Calculated properties

With HSE, we obtain for a complex of a F-on-O substitution and a Mg-on-Al substitution in alpha-aluminium oxide (charge +1, spin 1/2, about C1 symmetry, nucleus: Al with 6 O at 1.83 to 1.98 Å, 1.88 Å from the atom with the most spin) (remark: HSE06, which gave the structure, may spread the hole too far; the isotropic part lacks core polarization) a ²⁷Al principal hyperfine constant Aii (smallest in magnitude) of -20.2 MHz, a ²⁷Al principal hyperfine constant Aii (middle in magnitude) of -22.7 MHz and a largest-magnitude principal value of the ²⁷Al hyperfine tensor of -23.2 MHz.
Calculations on a complex of a Be-on-Al substitution and a vacant N site in wurtzite aluminium nitride in P6_3mc (charge -1, spin 1/2, about Cs symmetry, nucleus: Al with 4 N at 1.86 to 1.91 Å, 5.86 Å from the atom with the most spin, mean of 2 alike) with HSE (remark: the isotropic part lacks core polarization) yield a ²⁷Al principal hyperfine constant Aii (smallest in magnitude) of 14.5 MHz, a ²⁷Al principal hyperfine constant Aii (middle in magnitude) of 14.7 MHz and a largest-magnitude principal value of the ²⁷Al hyperfine tensor of 18.8 MHz.